Computed values

scheelite-type rubidium perrhenate, point defect Vac_Rb[0], Rb-rich conditions by r2SCAN => formation energy without structural relaxation 6.92 eV, ΔM_net 1 Bohr magnetons